First-principles data

1. reaction Mo(CH2CHCH2)Cp(CO)* → MoCp(CO)* + CH2CHCH2* on Mo(111): rev-vdW-DF2 (remark: further bonds break past the saddle) Mo-C distance in the transition state (breaking bond) 3.02 Å, magnitude of the transition state's imaginary frequency (rigid slab) 52 cm-1, net Bader charge on the adsorbate in the transition state -2.28 e, zero-point correction to the forward barrier -0.10 eV